DFT results

SnHg3S4 (I-42m)
functional: GGA-PBEsol
remark: doubtful
harmonic mean of the directional hole effective masses: 0.888 m₀